Computed values

With BLYP, we obtain for the (0 0 1) facet of orthorhombic NbNiAs in Pnma, No. 62 (3.6 Å thin film) a work function φ of 3.48 eV. With BEEF-vdW, we obtain for the (1 0 0) facet of orthorhombic TiCo5 in Cmmm, No. 65 (5.2 Å thin film) (remark: doubtful) a work function φ of 4.56 eV. With r2SCAN+D3(BJ)-ATM, we obtain for the (1 1 0) facet of cubic ScNbRuRh in F-43m, No. 216 (8.9 Å thin film) a work function φ of 4.20 eV. With PBEsol, we obtain for the (11-20) facet of rhombohedral SrMgPdAg in R3m, No. 160 (4.6 Å thin film) (remark: doubtful) a work function φ of 3.54 eV. With r2SCAN, we obtain for the (1 1 0) facet of tetragonal FePt4Pd4 in I4/mmm, No. 139 (17.4 Å thin film) a work function φ of 5.09 eV. Calculations on a (001) surface slab of BaNiSi (thickness ≈ 8 Å, indices referred to the ordered cell, Ga substituted for the outermost Si) with HSE06 yield a work function φ of 3.79 eV. With LDA, we obtain for a (10-10) surface slab of copper diselenide (CuSe2) (t ≈ 10 Å, outermost Se atoms replaced with Te) a work function φ of 4.88 eV. Calculations on the (110) surface of IrIn2 in Fm-3m (4.5 Å film) with optB88-vdW yield a work function φ of 4.48 eV. With r2SCAN, we obtain for the (0 0 1) facet of orthorhombic TiCoGa2 in Cmcm, No. 63 (9.2 Å thin film) a work function φ of 4.37 eV. With BLYP, we obtain for the (1 1 0) facet of tetragonal FeRhPd in P4/nmm, No. 129 (5.7 Å thin film) a work function φ of 4.29 eV. Calculations on the (11-20) facet of trigonal Ru5RhPt2 in P3m1, No. 156 (4.1 Å thin film) with PBEsol yield a work function φ of 4.84 eV. Calculations on the (0 1 0) facet of monoclinic ordered CaGa1.5Al0.5 in Cm, No. 8 (9.0 Å thin film) with r2SCAN yield a work function φ of 3.77 eV. Calculations on a (11-20) film of Zr3O (about 11 Å thick, with Sn for the outermost Zr) with MVS yield a work function φ of 4.79 eV. With PBEsol, we obtain for the (10-10) facet of hexagonal nickel monogermanide (NiGe) in P6/mmm, No. 191 (5.7 Å thin film) a work function φ of 4.78 eV. Calculations on the (100) surface of LaRuGe in P4/nmm (12.9 Å film) with PBEsol yield a work function φ of 3.31 eV. Calculations on the (0 0 1) facet of monoclinic Ti4C2O in C2/m, No. 12 (13.9 Å thin film) with BEEF-vdW yield a work function φ of 4.59 eV.